| crystal | space group | system | theory | remark | ballistic conductance ratio G/G_clean (same crystallographic direction) |
|---|---|---|---|---|---|
| TiSi2 | Fddd | free-standing 0.87 nm thick (111) film, with a the shortest axis and c the longest, 14 atomic layers, both faces Si-terminated and cut 0.28 Å above the next Si layer, with 4.4 O atoms/nm² adsorbed in an ordered layer on the top face, 300 K, current along [10-1] | r²SCAN | not checked against measurements; partly reconstructed from the ideal cut; for the clean film: partly reconstructed from the ideal cut | 0.870 |
| Co | P63/mmc | free-standing 0.79 nm thick (0001) film, 4 atomic layers, with 9.6 O atoms/nm² adsorbed in an ordered layer on the top face, 300 K, current along [11-20] | r2SCAN on rescaled PBEsol geometries | not checked against measurements; for the clean film: a lower magnetic state may have been missed | 0.744 |